Calculated properties

[r2SCAN on HSE06 geometries] 4H-silicon carbide, complex of silicon-site vanadium and silicon-site aluminum, 4H polytype, charge -1, spin 1/2, on the hexagonal site of Si and the quasi-cubic site of Si, about Cs symmetry, nucleus: C with 3 Si at 1.86 to 1.88 Å and 1 V at 1.98 Å, 1.98 Å from the atom with the most spin (remark: in a test radical the isotropic part was over 25% off the all-electron value): isotropic ¹³C hyperfine coupling a = -16.2 MHz, axial ¹³C hyperfine coupling b (A∥ = a + 2b) = -1.08 MHz
[DD-PBE0 on HSE06 geometries] cubic diamond (carbon), complex of a hydrogen interstitial defect and a sulfur substitutional, charge 0, spin 1/2, about Cs symmetry, nucleus: C with 4 C at 1.54 to 1.57 Å, 2.8 Å from the atom with the most spin: isotropic ¹³C hyperfine coupling a = 19.0 MHz, axial ¹³C hyperfine coupling b (A∥ = a + 2b) = 0.56 MHz, net spin on the atom (in its Voronoi cell) = 0.011 electrons